Computed values

We ran PBEsol, Reuss's bound at 300 K on B4MgRh (space group Cmmm) and found that its B_R (300 K, PBEsol) is 201.4 GPa.

When KO6W2 (space group P4/mmm) is calculated with PBEsol, Reuss's bound at 300 K, the B_R (300 K, PBEsol) is 227.2 GPa.

When AsNaSn (space group P63mc) is calculated with PBEsol, Reuss's bound at 300 K, the B_R (300 K, PBEsol) is 26 GPa.

We ran PBEsol, Reuss's bound at 300 K on Th3P4-type As4Th3 and found that its B_R (300 K, PBEsol) is 103.7 GPa.

We ran PBEsol, Reuss's bound at 300 K on Al2Ga3Sb4Si (space group C2) and found that its B_R (300 K, PBEsol) is 53.4 GPa.

When LiSi2P3 (space group Imm2) is calculated with PBEsol, Reuss's bound at 300 K, the B_R (300 K, PBEsol) is 65 GPa.

When C2LuU (space group R-3m) is calculated with PBEsol, Reuss's bound at 300 K, the B_R (300 K, PBEsol) is 171.4 GPa.

We ran PBEsol, Reuss's bound at 300 K on OsP6Pd (space group C2/m) and found that its B_R (300 K, PBEsol) is 157.5 GPa.

When PRhSm (space group I41md) is calculated with PBEsol, Reuss's bound at 300 K, the B_R (300 K, PBEsol) is 135 GPa.

We ran PBEsol, Reuss's bound at 300 K on Ga2Li2PdZn (space group P-3m1) and found that its B_R (300 K, PBEsol) is 67.1 GPa.

When Al2Au2Th (space group I4/mmm) is calculated with PBEsol, Reuss's bound at 300 K, the B_R (300 K, PBEsol) is 123 GPa.

We ran PBEsol, Reuss's bound at 300 K on B2O6SnZn (space group R-3) and found that its B_R (300 K, PBEsol) is 147 GPa.